[HSE06] La2Y3ScTe6 in #2, neutral Sc-on-Y antisite (ScY) (site 1 of 2), simulation box of 36 atoms: density of states within about 0.4 eV of the Fermi energy = 0.571 states/eV per atom
[r²SCAN] PtCuAl6 in #47, neutral Cu-site vacancy (VCu), simulation box of 32 atoms: mean outward displacement of first-shell atoms from the defect site = -0.014 angstrom, maximum host-atom displacement Δr_max = 0.090 angstrom
[r²SCAN] AcOH in #166, N-on-O substitution (NO), 1-in-8 replacement: M_tot per cell = 1 μ_B
[r²SCAN] BaSrCu2O8 in #1: E_form = -1.30 eV/atom
[r²SCAN] Sr3CaZn2 in P4/mmm: E_form = -0.12 eV/atom
[HSE06] IrCo7Si8 in #146, Mn-on-Co substitution (MnCo) (site 3 of 3), 1-in-14 replacement (remark: doubtful: it includes the strain energy of another functional's geometry): substitution energy = 1.68 eV
[HSE03] YCuAl in #189: density of states within about 0.4 eV of the Fermi energy = 0.470 states/eV per atom
[HSE06] Ag2HgSiS3Te in #8, (010) facet, 11.9 Å slab: calculated Eg^dir = 1.969 eV
[PBEsol] Sc3BPb in #166, As-on-Pb substitution (AsPb), 1-in-7 replacement: substitution energy = -0.40 eV
[EV93] potassium manganese trichloride (KMnCl3) in #11, (001) facet, 8.0 Å slab (remark: not the ground state): calculated band-gap energy = 2.32 eV
[PBEsol] Ba2Pt2Al in #166, (11-20) facet, 4.4 Å slab: surface energy γ = 0.69 J/m2
[r²SCAN] Pb4SnS2Se3 in R-3m: E_form = -0.62 eV/atom
[PET-MAD-S 1.6 (machine-learned potential)] trititanium aluminide (Ti3Al) in #194, Sc-on-Ti substitution (ScTi), 1-in-18 replacement: substitution energy = 0.38 eV
[PET-OMat-S (machine-learned potential)] Ba4SbS2 in #63: mean atomic volume = 39.3 A^3/atom
[LDA] InAlBP3 in #31, (110) facet, 10.5 Å slab (remark: doubtful: it includes the strain energy of another functional's geometry): surface energy γ = 1.11 J/m2
[MACE-MPA-0 (machine-learned potential)] SrMgZn2Si2 in #164: elastic tensor component C44 = 30.93 GPa, Poisson's ratio νH in the Hill approximation = 0.266, vL (polycrystal) = 4.781 km/s, S-wave velocity of the polycrystalline material = 2.700 km/s, elastic Debye temperature θD = 329.6 K